| crystal | system | functional | remark | bond length Si-H (q = 0) [Å] | harmonic-approximation Si-H stretch wavenumber ν̃ at q = 0 [cm-1] | Si-H stretch wavenumber with anharmonic correction, charge 0 [cm-1] | harmonic ν(Si-D) at q = 0 [cm-1] | anharmonic Si-D stretch wavenumber at charge state 0 [cm-1] |
|---|---|---|---|---|---|---|---|---|
| Si dangling bond (backed by three O) with added H near the interface of SiO2 on Si0.75Ge0.25(001) strained to Si | 3.6 Å into the amorphous SiO2 from interface 2 | r²SCAN | one site in one model; this method missed its lab check | 1.466 | 2301 | 2235 | 1656 | 1621 |
| In_Si–H complex near the Si(001)/Si₃N₄ interface | 3.9 Å into the Si from interface 1 | r²SCAN | one site in one model; this method missed its lab check | 1.493 | 2131 | 2043 | 1533 | 1488 |
| O vacancy with added H and Cl near the interface of Si4O5N2 on Si(001) | 0.3 Å into the amorphous Si4O5N2 from interface 1 | r²SCAN | one site in one model; its depth differs with its charge; this method missed its lab check | 1.472 | 2303 | 2243 | 1657 | 1626 |